Simulation summary

Task: estimate the r2SCAN+rVV10 result for the band of the O-H stretch of hydrogen-bonded OH bonded to Ta (one mode per cell) at the reacting site before the step Ta-O-H* + HfCl4 → Ta-O-HfCl3* + HCl (earlier: TaCl5 binds at O-H and loses Cl as HCl, then H2O replaces the grafted group's Cl with OH, releasing HCl (four times)) on alpha-cristobalite SiO2 (101) surface carrying 4.9 × 10¹⁴ single silanols/cm² (1.6 nm² cell) (remark: such values missed their lab check in r2SCAN+rVV10).
Answer: harmonic frequency 3464 cm-1 and harmonic wavenumber ν̃ of the deuterated analogue (D instead of H) 2528 cm-1